Computed values

RhPt (space group P4/mmm) by LDA (remark: doubtful: it includes the strain energy of another functional's geometry) → energy of mixing from Pt and Rh in the Fm-3m structure -15.75 meV/atom